HfO2 (space group Pca2_1, #29), Va_O-H_i pair, charge +1, at a 3-fold site of O, C1 symmetry / HSE06 at r2SCAN's lattice (remark: the H fills the vacancy) / bond length H-Hf (the shortest at the defect): 2.105 Å